Computed values

rock-salt SnSb (Fm-3m) (r2SCAN structure) was studied in r²SCAN + Boltzmann transport with a constant mean free path (remark: not checked against measurements; without dispersion, so weakly bound layers or chains may lie too far apart), where its orbital magnetoresistance with the field perpendicular to the current (three-axis average, field × mean free path = 100 T nm) equals 0.92 %, its orbital magnetoresistance with the field perpendicular to the current (three-axis average, field × mean free path = 1000 T nm) equals 18 %, its longitudinal orbital magnetoresistance Δρ/ρ at Bℓ = 100 T nm, averaged over three axes equals 0.14 % and its longitudinal orbital magnetoresistance Δρ/ρ at Bℓ = 1000 T nm, averaged over three axes equals 4.8 %. Within HSE06, C on Si's site in beta-Si3N4 (P63/m) (in its lowest form at each charge) (remark: the supercell may bias an open shell's anisotropy; not checked against measurements) is found to have a min eig(Pij), elastic dipole tensor, q = +1, EF − E_VBM = 0 (positive for expansion) of -22.3 eV, a P2 (principal elastic dipole components ordered P1 ≤ P2 ≤ P3, positive = expansive), q = +1, EF = E_VBM of -7.7 eV and a largest elastic dipole eigenvalue at charge +1, Fermi energy at the valence-band maximum (positive if the lattice expands) of 5.3 eV. Within rev-vdW-DF2, CCHCHCHC adsorbed on Ru(0001) precovered with 3.9 N per nm² (1.02 nm² cell) (remark: this method missed its lab check on clean surfaces; the layer rearranges into a higher form than its reference, and a lower one may exist; the search may have missed a lower arrangement of the layer) is found to have a formation energy w.r.t. CH4(g) + H2(g) of 4.78 eV and an adsorption energy penalty vs. the clean surface (positive = weaker binding) of 0.99 eV. Within PBEsol + a Boltzmann-Landauer line model, a polycrystalline fcc Rh interconnect line with no liner (trench twice as deep as wide, 295 K, diffuse walls, grains as long as the conductor is wide) (remark: not checked against measurements; some of the line model's inputs missed their lab checks) is found to have a R/L at 8 nm trench width of 961 Ω/μm, a R/L at 10 nm trench width of 532 Ω/μm, a R/L at 15 nm trench width of 187 Ω/μm, a R/L at 20 nm trench width of 91.4 Ω/μm and a R/L at 50 nm trench width of 10.7 Ω/μm.